Calculated properties

CsBrCl3 [I4/mmm, #139] was studied in r2SCAN+rVV10, where its formation energy equals -1.06 eV per atom.
Within DFT-r2SCAN, CsReON2 [Pbcm, #57] is found to have a density of 5.63 g/cm³ and a cohesive energy of 4.98 eV/atom.
Within r2SCAN+U, MnWCl5 [P-6] is found to have a density of 3.18 g/cm³.
Within DFT-PBE, SrIr2Be2 [I4/mmm, #139] is found to have a density of 10.02 g/cm³, an energy above competing phases of 199 meV/atom, a cohesive energy of 4.99 eV/atom and a states at Fermi level of 0.35 per eV per atom.
Rb2AgIrBr6 [Fm-3m, #225] was studied in r2SCAN with spin-orbit coupling, where its spin splitting at the valence edge in r2SCAN equals 0.000 meV, its Rashba coefficient of the valence edge in r2SCAN equals 0.00 eV Å, its spin splitting at the conduction edge in r2SCAN equals 0.000 meV, its Rashba coefficient of the conduction edge in r2SCAN equals 0.00 eV Å and its valley splitting of the valence edge in r2SCAN equals 0.000 meV.
Within r2SCAN+U, KFeI4 [P4/nbm, #125] is found to have a formation energy of -0.74 eV per atom.
K3ScV2O8 [P-3m1, #164] was studied in DFT-PBE, where its formation energy equals -2.57 eV per atom.
Within derived from diffusion Monte Carlo on cohesion (with LDA's fixed nodes, against r2SCAN+rVV10), Cl [Cmce] is found to have a lowering of the cohesive energy by diffusion Monte Carlo of 0.09 eV per atom.
Within DFT-HSE06, Li2CaGeO4 [I-42m, #121] is found to have a theoretical least direct gap of 6.22 eV.
Within DFT-PBEsol, BaLaCu2O5 [P4/mmm, #123] is found to have a volume of 12.8 Å³ per atom.
TiRhSi [Pnma, #62] was studied in DFT-r2SCAN, where its net magnetic moment equals 0.00 μB per atom.
Within r2SCAN+U fit to orders, RbTlFe2O4 [R-3, #148] (transition: Néel) is found to have a Curie-Weiss temperature by the fit to orders of -1353 K, a magnon bandwidth by the fit to orders of 132 meV and a magnon speed by the fit to orders of 44.9 km/s.